CuVSbO6 in Pc by harmonic phonons (r2SCAN+U, with PBEsol+U's Born charges) -> r2SCAN+U frequency of the lowest zone-center optical mode (imaginary reported as negative) 88 cm⁻¹, r2SCAN+U wavenumber of the highest optical mode at Γ excluding the non-analytical term 834 cm⁻¹, minimum phonon frequency over cell-doubling q-points calculated with r2SCAN+U (negative values indicate imaginary modes) 57 cm⁻¹, wavenumber of the largest imaginary mode at the r²SCAN+U level (written as negative, 0 if absent) 0 cm⁻¹, maximum phonon frequency ω_max calculated with r²SCAN+U 848 cm⁻¹, mean phonon wavenumber at the r²SCAN+U level 383 cm⁻¹
VMnCuO₄ in Cmcm, orthorhombic, element: Cu by harmonic phonons (r2SCAN+U, with PBEsol+U's Born charges) -> r2SCAN+U frequency of the lowest zone-center optical mode (imaginary reported as negative) 50 cm⁻¹, r2SCAN+U wavenumber of the highest optical mode at Γ excluding the non-analytical term 832 cm⁻¹, minimum phonon frequency over cell-doubling q-points calculated with r2SCAN+U (negative values indicate imaginary modes) 44 cm⁻¹, wavenumber of the largest imaginary mode at the r²SCAN+U level (written as negative, 0 if absent) 0 cm⁻¹, maximum phonon frequency ω_max calculated with r²SCAN+U 873 cm⁻¹, mean phonon wavenumber at the r²SCAN+U level 336 cm⁻¹
Mn₂Ca₃Si₃O₁₂ in I4₁/a, tetragonal by harmonic phonons (r2SCAN+U, with PBEsol+U's Born charges) -> r2SCAN+U frequency of the lowest zone-center optical mode (imaginary reported as negative) 78 cm⁻¹, mean phonon wavenumber at the r²SCAN+U level 439 cm⁻¹, E_ZPE (r²SCAN+U) 81.7 meV atom⁻¹, maximum phonon frequency ω_max calculated with r²SCAN+U 997 cm⁻¹, RMS displacement of O along one axis at 0 K (r2SCAN+U) 0.0537 Å, average O force constant from r2SCAN with a Hubbard U correction 272 N/m